Computed values

[the RPA on the spins' coupling (on r2SCAN+U's orbitals)] monoclinic CaCuO2 in C2/m, No. 12 (remark: too small to rank the orders): lead of parallel spins by the RPA = -1 meV per magnetic atom
[the RPA on the spins' coupling (on r2SCAN+U's orbitals)] monoclinic VPS3 (vanadium phosphorus trisulfide) in C2/m, No. 12: lead of parallel spins by the RPA = -182 meV per magnetic atom
[the RPA on the spins' coupling (on r2SCAN+U's orbitals)] monoclinic Fe2O2(OH)2·H2O in P21, No. 4: lead of parallel spins by the RPA = -162 meV per magnetic atom